Simulation summary

Crystal  Space group  Case  Functional  Result
Gd$_{8}$CoHg$_{3}$  P6$_{3}$mc  -  PBE+U  lattice constant a 10.33 Å; lattice constant c 7.215 Å
W$_{2}$MoN$_{3}$  P$\bar{6}$m2  -  GGA-PBEsol  lattice constant a 2.844 Å; lattice constant c 8.590 Å; density 13.95 g/cm³; mean distance to the nearest neighbour 2.157 Å; shortest distance from W to its first shell of neighbours 2.135 Å; longest distance from W to its first shell of neighbours 2.180 Å
V$_{3}$AsP  P4/m  -  GGA-PBE  lattice constant a 9.219 Å; lattice constant c 3.260 Å
Pt$_{3}$Cu  Pmmm  5 GPa  GGA-PBE  lattice constant a 2.748 Å; lattice constant b 3.879 Å; lattice constant c 5.453 Å; density 18.54 g/cm³; mean distance to the nearest neighbour 2.691 Å; shortest distance from Cu to its first shell of neighbours 2.723 Å